{"compound": "ZnIn2SeS3", "space_group": "Cm, no. 8", "method": "PBEsol+U", "mean electron mass [electron masses]": 0.16}
{"compound": "CsHg2InSe4", "space_group": "I222, no. 23", "method": "DFT (LDA)", "mean electron mass [electron masses]": 0.22}
{"compound": "Cs2SrMgBi2", "space_group": "P-4m2, no. 115", "method": "DFT (PBEsol)", "mean electron mass [electron masses]": 0.11}
{"compound": "CsIn3Br4", "space_group": "Cmmm", "method": "DFT (PBEsol)", "remark": "doubtful", "mean electron mass [electron masses]": 0.34}
{"compound": "ordered Sn0.1Si0.9", "space_group": "Imm2, no. 44", "method": "hybrid DFT (HSE06)", "remark": "doubtful", "mean electron mass [electron masses]": 0.27}
{"compound": "CsZnScF6", "space_group": "P312, no. 149", "method": "hybrid DFT (HSE06)", "mean electron mass [electron masses]": 0.60}
{"compound": "Sn2PtS6", "space_group": "P-3m1", "method": "r²SCAN+rVV10", "mean electron mass [electron masses]": 0.45}
{"compound": "PbCd2Se3", "space_group": "Imm2", "method": "DFT (r2SCAN)", "mean electron mass [electron masses]": 0.40}
{"compound": "Fr2CaH4", "space_group": "I4/mmm", "method": "r²SCAN+SOC", "mean electron mass [electron masses]": 0.54}
{"compound": "CaPbTe2", "space_group": "R-3m, no. 166", "method": "GLLB-SC", "mean electron mass [electron masses]": 0.24}
{"compound": "AgIn2AsS2", "space_group": "I-4m2, no. 119", "method": "TASK", "mean electron mass [electron masses]": 0.12}
{"compound": "Sc2ZnSiO6", "space_group": "R3, no. 146", "method": "r²SCAN+D3(BJ)", "mean electron mass [electron masses]": 2.13}